First-principles data

Crystal; Symmetry; Method; Calculated electronic band gap [eV]
Ag7AuGa2Sb; Cm, no. 8; HSE06; 0.00
TiMnPtAl; F-43m, no. 216; HISS; 1.36
K2S3 (potassium trisulfide); Cmc21, no. 36; LDA; 1.21
CoCuSn2; P-6m2; HSE06; 0.00